Simulation summary

Within r2SCAN+rVV10, initially bare MgO(100), after adsorbing 2.8 HCl per nm² (1.41 nm² cell) (remark: a rebuilt layer, which a real surface needn't reach; from a provisional projection) is found to have a mean ICOHP of the intact back bonds to O before the modification (surface Mg bonded to 1 Cl of the added atoms) of -1.37 eV and a mean ICOHP of the intact back bonds to O after the modification (surface Mg bonded to 1 Cl of the added atoms) of -1.25 eV.
Within r²SCAN, an unsupported nanowire of diameter 1.25 nm with its axis along [110], made of NbP (space group I4_1md, No. 109) (36 atoms/cell, cell formula Nb18P18, 300 K, I ∥ wire axis, site-projected within atomic spheres) (remark: partly reconstructed from the ideal cut; magnetic here, unlike the bulk, perhaps spuriously; functionals differ widely on its moments; its moments gain little, and may vanish with more k-points; the k-mesh may miscount a channel) is found to have a share of the ballistic conductance (on the undercoordinated atoms) of 65.0 %.